Task: estimate the r2SCAN meta-GGA result for the (110) surface of YAlC (Cmcm) (13.0 Å thick).
Answer: density of states within about 0.2 eV of the Fermi level 0.445 states/eV per atom

Task: estimate the r2SCAN meta-GGA result for the (11-20) surface of Ir2CoPt (R3m) (6.7 Å thick).
Answer: density of states within about 0.2 eV of the Fermi level 1.018 states/eV per atom, spin polarisation near the Fermi level -14.33 % and largest spin moment on one atom 2.217 μB